At the HSE06 level, an oxygen-site vacancy in hafnon (hafnium orthosilicate) (charge +1, spin 1/2, about Cs symmetry, nucleus: O with 1 Si at 1.66 Å and 2 Hf at 2.14 to 2.26 Å, 3.88 Å from the atom with the most spin) (remark: this charge is never the stable one; the sign means little, as η is near 1) shows an eQV_zz/h at the ¹⁷O nucleus of 3.77 MHz and an EFG asymmetry parameter η of 0.93. At the r²SCAN level, H interstitial in amorphous In-Ga-Zn-O (In:Ga:Zn = 1:1:2) (per-site values, averaged) (remark: a learned potential made the glass; not checked against measurements; leaves out levels buried in the valence band, so may be too shallow; some of its traps are shallow in r2SCAN, and may ionise in a larger cell) shows a filled Kohn-Sham defect level relative to the conduction band minimum (charge -1, as a hydroxyl beside two trapped electrons) of -0.23 eV. At the PBEsol ΔSCF on r2SCAN geometries level, the silicon-fluorine pair (Si_Zr–F_O) in monoclinic zirconium oxide (space group P21/c) (charge +1, on the O site with 3 Zr at 2.05 to 2.16 Å, atom: Si with 5 O at 1.71 to 1.83 Å, part of the defect) (remark: such values missed their lab check; the frozen core may make Si's shifts 10 to 20% too large) shows a Si 2p XPS chemical shift vs. Si on the Zr site (q = 0) of 0.39 eV. According to a collision-limit estimate on CCSD(T)//PBE0-D3(BJ), the gas-phase reaction Ge(NMe2)4 → Ge(NMe2)3 + NMe2 (remark: not checked against measurements) has an upper bound on log10(k∞/s⁻¹) at 200 °C of -13.9, an upper bound on log10(k∞/s⁻¹) at 300 °C of -7.8 and an upper bound on log10(k∞/s⁻¹) at 400 °C of -3.6. At the r2SCAN+rVV10 level, wz-AlN:B,Gd with 12.5% B and 12.5% Gd as percentages of all cation sites (fully relaxed, single Al36B6Gd6N48 SQS) shows a cell volume normalized per cation site of 21.77 Å³, a lattice parameter ratio c/a of 1.584 and a mean dimensionless internal parameter, u of 0.3804. At the binary-encounter-Bethe (BEB) theory on Hartree-Fock orbitals with an ωB97M-V threshold level, gaseous SnF2(NH2) (name: amidodifluorotin) (remark: not checked against measurements) shows a k_ion (Maxwellian electrons, k_BT = 2 eV) of 1.1e-16 m³/s, a k_ion (Maxwellian electrons, k_BT = 3 eV) of 9.4e-16 m³/s, a k_ion (Maxwellian electrons, k_BT = 5 eV) of 6.8e-15 m³/s and a k_ion (Maxwellian electrons, k_BT = 10 eV) of 4.1e-14 m³/s. According to LC-ωPBE-D3(BJ)/SMD//B3LYP-D4 with no outer waters, the exchange equilibrium [MoO3F2(H2O)]^2- + HF <=> [MoO2F3(OH)]^2- + H2O in aqueous medium (remark: not checked against measurements, and ωB97M-V/SMD's mean absolute error on binding constants is 8.1 log units) has a log K at 25 °C of 8.3. According to r2SCAN-D4//ωB97X-D3(BJ), the gas-phase reaction CH3C(O)OH + Si(CH3)(OSiH3)3 → CH4 + Si(OSiH3)3(OC(O)(CH3)) (second reactant: a molecular model of a methyl; surface modeled: a low-k organosilicate) (remark: not checked against measurements) has an activation enthalpy ΔH‡ at 298 K for the singlet pathway from isolated reactants of 122.5 kJ mol⁻¹.